First-principles data

orthorhombic GeSiO<sub>4</sub> [C222<sub>1</sub>], nitrogen-for-oxygen substitution (site 2 of 2), dopant: N, 12.5%; HSE06@PBE; calculated gap between filled and empty levels: 2.970 eV; net spin moment of the cell: 1 μB; largest spin moment on one atom: 0.294 μB
rhombohedral GaBAs<sub>2</sub> [R3m], neutral gallium on the arsenic site (next to 1 B), 28-site supercell; PBE+D3(BJ); calculated gap between filled and empty levels: 0.000 eV
tetragonal CdHg<sub>3</sub>I<sub>8</sub> [P-42m], neutral iodine vacancy (next to 1 Cd and 1 Hg), 24-site supercell; HSE06@PBE; calculated gap between filled and empty levels: 0.867 eV; net spin moment of the cell: 1 μB; largest spin moment on one atom: 0.218 μB
GeSb2Se2Te2 [R3m], Bi substituting for Sb (site 2 of 2), 1 in 8; AM05; calculated gap between filled and empty levels: 0.108 eV